First-principles data

Q: What does r2SCAN give for triclinic InPS$_3$Se (P1) (+3% [001] uniaxial strain)?
A: The theoretical minimum direct band gap is 2.628 eV.

Task: estimate the DD-RSH-CAM+SOC result for monoclinic Sc$_2$O$_3$ (C2/m).
Answer: theoretical minimum direct band gap 7.350 eV
In experiments on Sc2O3 (cubic, Ia-3), the band gap is 6.0 eV.